Relaxed structures from a DFT study of Pt(MeCp)Me3 adsorbed on fluorinated α-Al2O3(0001), with 15.3 bridging F per nm²

They can include metastable forms and reference structures, such as a clean host or a free molecule. Learned potentials proposed many of the starting structures, and made any amorphous part.

A slab (Al42C9F42H16O42Pt), relaxed in r2SCAN+rVV10 with the first 28 atoms held:
152
Lattice="12.5758 0 0 -6.2879 10.891 0 0 0 27" pbc="T T F"
F 10.91 0.639 5
F 1.387 1.123 5.001
F 3.873 1.349 5.001
F 6.419 2.195 5.001
F 9.472 2.679 5
F -0.618 2.905 5
F 1.928 3.751 5
F 4.981 4.235 5
F 7.466 4.461 5
F -2.563 5.307 5
F 0.489 5.791 5
F 2.975 6.017 5
F 5.521 6.863 5
F -4.002 7.347 5
F -1.516 7.573 5
F 1.03 8.419 5.001
F 4.082 8.903 5
F 6.568 9.129 5
F -3.462 9.975 5
F -0.409 10.459 5
F 2.077 10.684 5
Al 5.391 1.038 5.824
Al 0.899 2.593 5.824
Al 8.984 4.149 5.824
Al 4.492 5.705 5.824
Al 0.001 7.261 5.824
Al -4.49 8.817 5.824
Al 3.594 10.373 5.824
Al 2.696 0.519 6.153
Al 10.78 2.074 6.152
Al 6.289 3.631 6.153
Al 1.797 5.187 6.152
Al -2.694 6.742 6.152
Al 5.39 8.298 6.152
Al 0.899 9.854 6.153
O 4.28 0.077 7.066
O 6.778 0.557 7.065
O 9.605 0.925 7.065
O -0.211 1.632 7.066
O 2.287 2.112 7.066
O 5.113 2.48 7.066
O 7.873 3.188 7.066
O 10.371 3.668 7.066
O 0.622 4.035 7.066
O 3.381 4.744 7.066
O 5.88 5.223 7.066
O 8.707 5.592 7.066
O -1.11 6.3 7.065
O 1.389 6.779 7.066
O 4.215 7.147 7.066
O 6.975 7.856 7.065
O -3.103 8.336 7.066
O -0.277 8.703 7.065
O 2.483 9.412 7.066
O 4.982 9.892 7.065
O -4.767 10.259 7.066
Al 0.001 0 7.88
Al 8.086 1.556 7.881
Al 3.594 3.112 7.881
Al -0.897 4.668 7.88
Al 7.187 6.224 7.88
Al 2.695 7.78 7.884
Al -1.795 9.336 7.88
Al 5.39 1.038 8.425
Al 0.899 2.593 8.425
Al 8.983 4.149 8.425
Al 4.492 5.706 8.426
Al 0.001 7.261 8.425
Al -4.49 8.817 8.425
Al 3.593 10.372 8.425
O 8.361 0.116 9.237
O 11.188 0.482 9.242
O 1.113 0.961 9.242
O 3.87 1.669 9.242
O 6.696 2.041 9.241
O 9.197 2.518 9.242
O -0.621 3.223 9.242
O 2.205 3.594 9.242
O 4.705 4.074 9.242
O 7.464 4.781 9.242
O -2.286 5.15 9.242
O 0.213 5.628 9.241
O 2.972 6.336 9.243
O 5.801 6.706 9.24
O 8.3 7.185 9.242
O -1.52 7.891 9.241
O 1.307 8.26 9.239
O 3.809 8.74 9.24
O 6.566 9.448 9.241
O -3.184 9.818 9.243
O -0.685 10.296 9.24
Al 2.696 0.519 10.163
Al 10.779 2.074 10.163
Al 6.289 3.631 10.163
Al 1.797 5.188 10.161
Al -2.694 6.743 10.161
Al 5.391 8.298 10.16
Al 0.9 9.855 10.159
Al 0.001 0 10.475
Al 8.084 1.556 10.476
Al 3.593 3.113 10.476
Al -0.897 4.665 10.474
Al 7.188 6.224 10.476
Al 2.697 7.782 10.484
Al -1.795 9.336 10.475
F 7.049 0.405 11.305
F 9.599 1.243 11.311
F -0.487 1.467 11.312
F 2.566 1.957 11.312
F 5.108 2.8 11.312
F 7.599 3.024 11.311
F -1.926 3.512 11.311
F 0.616 4.356 11.312
F 3.106 4.581 11.312
F 6.159 5.07 11.311
F 8.703 5.911 11.31
F -1.383 6.135 11.31
F 1.661 6.625 11.308
F 4.217 7.459 11.304
F 6.703 7.693 11.31
F -2.82 8.179 11.313
F -0.28 9.021 11.308
F 2.215 9.262 11.287
F 5.262 9.735 11.31
F -4.773 10.578 11.312
F -2.281 10.803 11.312
H -0.139 7.225 13.26
H 2.999 6.925 14.114
C 3.543 9.106 14.117
H 4.621 9.089 14.057
H 9.371 0.392 14.173
C 2.687 7.957 14.161
C 1.337 8.416 14.236
C 2.733 10.262 14.181
C 0.12 7.558 14.268
C 1.365 9.839 14.262
H 0.498 10.482 14.299
H -0.735 8.103 14.67
H 0.276 6.669 14.881
Pt 2.471 9.101 16.181
H 4.42 7.533 16.943
H 9.34 0.554 17.195
H 0.221 8.298 17.232
H 1.458 7.026 17.42
C 4.033 8.464 17.36
H 4.819 9.22 17.358
H 7.623 0.18 17.498
C 1.26 8.096 17.502
C 2.35 10.671 17.508
H 3.714 8.287 18.387
H 1.424 8.409 18.532
H 2.598 10.358 18.521

A slab (Al42C9F42H16O42Pt), relaxed in r2SCAN+rVV10 with the first 28 atoms held:
152
Lattice="12.5758 0 0 -6.2879 10.891 0 0 0 27" pbc="T T F"
F 10.91 0.639 5
F 1.387 1.123 5.001
F 3.873 1.349 5.001
F 6.419 2.195 5.001
F 9.472 2.679 5
F -0.618 2.905 5
F 1.928 3.751 5
F 4.981 4.235 5
F 7.466 4.461 5
F -2.563 5.307 5
F 0.489 5.791 5
F 2.975 6.017 5
F 5.521 6.863 5
F -4.002 7.347 5
F -1.516 7.573 5
F 1.03 8.419 5.001
F 4.082 8.903 5
F 6.568 9.129 5
F -3.462 9.975 5
F -0.409 10.459 5
F 2.077 10.684 5
Al 5.391 1.038 5.824
Al 0.899 2.593 5.824
Al 8.984 4.149 5.824
Al 4.492 5.705 5.824
Al 0.001 7.261 5.824
Al -4.49 8.817 5.824
Al 3.594 10.373 5.824
Al 2.696 0.519 6.153
Al 10.78 2.074 6.152
Al 6.289 3.631 6.153
Al 1.797 5.187 6.152
Al -2.694 6.742 6.152
Al 5.39 8.298 6.152
Al 0.899 9.854 6.153
O 4.279 0.077 7.066
O 6.778 0.557 7.065
O 9.605 0.925 7.065
O -0.212 1.632 7.066
O 2.287 2.112 7.066
O 5.113 2.48 7.066
O 7.873 3.188 7.066
O 10.371 3.668 7.066
O 0.622 4.035 7.066
O 3.381 4.744 7.066
O 5.88 5.223 7.066
O 8.707 5.592 7.066
O -1.11 6.3 7.066
O 1.389 6.779 7.066
O 4.215 7.147 7.066
O 6.975 7.856 7.066
O -3.103 8.336 7.066
O -0.277 8.703 7.065
O 2.484 9.412 7.066
O 4.982 9.892 7.066
O -4.767 10.259 7.066
Al 0.001 0 7.881
Al 8.086 1.556 7.88
Al 3.594 3.112 7.881
Al -0.897 4.668 7.881
Al 7.187 6.224 7.881
Al 2.695 7.779 7.884
Al -1.795 9.336 7.88
Al 5.39 1.039 8.425
Al 0.899 2.593 8.426
Al 8.984 4.149 8.426
Al 4.492 5.706 8.426
Al 0.001 7.26 8.425
Al -4.49 8.816 8.426
Al 3.594 10.372 8.426
O 8.36 0.117 9.237
O 11.188 0.482 9.243
O 1.112 0.961 9.243
O 3.87 1.669 9.243
O 6.697 2.04 9.241
O 9.198 2.518 9.243
O -0.621 3.223 9.243
O 2.206 3.594 9.242
O 4.705 4.073 9.243
O 7.464 4.78 9.243
O -2.286 5.15 9.243
O 0.213 5.627 9.24
O 2.972 6.336 9.243
O 5.801 6.705 9.241
O 8.3 7.185 9.242
O -1.52 7.891 9.241
O 1.307 8.26 9.238
O 3.809 8.74 9.24
O 6.565 9.448 9.242
O -3.184 9.818 9.243
O -0.685 10.297 9.239
Al 2.695 0.519 10.163
Al 10.78 2.074 10.164
Al 6.289 3.631 10.163
Al 1.797 5.187 10.161
Al -2.693 6.742 10.163
Al 5.39 8.297 10.161
Al 0.899 9.854 10.157
Al 0.001 -0.001 10.476
Al 8.086 1.556 10.475
Al 3.594 3.113 10.477
Al -0.897 4.667 10.476
Al 7.188 6.224 10.476
Al 2.695 7.783 10.485
Al -1.795 9.334 10.474
F 7.05 0.405 11.304
F 9.599 1.242 11.312
F -0.486 1.467 11.313
F 2.566 1.957 11.312
F 5.108 2.798 11.313
F 7.599 3.023 11.312
F -1.925 3.512 11.312
F 0.617 4.354 11.311
F 3.107 4.581 11.313
F 6.159 5.069 11.312
F 8.702 5.911 11.312
F -1.382 6.135 11.312
F 1.661 6.623 11.306
F 4.215 7.46 11.305
F 6.702 7.692 11.311
F -2.822 8.18 11.313
F -0.28 9.021 11.305
F 2.215 9.266 11.285
F 5.261 9.735 11.313
F -4.772 10.578 11.312
F -2.28 10.803 11.312
H -0.535 10.823 13.442
H 3.084 6.984 13.969
H 0.417 7.455 14.083
C 2.612 7.948 14.083
C 1.199 8.197 14.15
C 3.272 9.196 14.182
H 4.341 9.347 14.175
C 0.996 9.595 14.287
C 2.285 10.218 14.322
H 8.759 0.388 14.398
C -0.318 10.292 14.372
H -1.127 9.584 14.553
H 5.962 0.138 15.177
Pt 2.161 8.824 16.188
H 2.529 6.326 16.886
H 4.118 10.246 17.177
H 0.88 6.834 17.334
C 1.931 7.125 17.329
H -0.087 9.543 17.301
H 4.489 8.511 17.357
C 3.714 9.272 17.458
C 0.952 9.715 17.59
H 1.157 10.787 17.605
H 2.261 7.285 18.354
H 3.387 9.311 18.497
H 1.112 9.31 18.589
